Calculated properties

Task: estimate the DD-PBE0 on HSE06 geometries result for Ba(Hf)-W(Hf) in monoclinic HfO2 (charge -1, spin 1/2, about C1 symmetry, nucleus: O with 1 W at 2.11 Å and 3 Hf at 2.20 to 2.30 Å, 2.11 Å from the atom with the most spin) (remark: the sign means little, as η is near 1).
Answer: quadrupole coupling eQVzz/h of ¹⁷O -1.54 MHz

Task: estimate the r2SCAN on HSE06 geometries result for Pt(Al) in α-Al2O3 (space group R-3c) (charge +2, spin 1/2, about C1 symmetry, nucleus: O with 3 Al at 1.91 to 2.10 Å and 1 Pt at 1.96 Å, 1.96 Å from the atom with the most spin).
Answer: quadrupole coupling eQVzz/h of ¹⁷O -6.13 MHz and net spin on the atom (in its Voronoi cell) 0.029 electrons